bare Si(100), with buckled dimers (p(2×2)) versus amorphous Al2O3 with 7.2 OH per nm², initial uptake of Si2H6 with no inhibitor, precursor at 10 Pa | transition-state theory on rev-vdW-DF2//r²SCAN+rVV10 (no better than guessing on published processes) (remark: this method missed its lab check on sticking probabilities; first steps on ideal surfaces, not a film's selectivity; one patch of a glass that a learned potential made; the slab has a lower form; this approach missed its lab check on selectivity) | log10 of the uptake rate on bare Si over that on Al2O3 (400 °C): 5.8